formula, symmetry, functional, volume per atom [Å3/atom]
SrZnNpO5, No. 15, r2SCAN+U, 15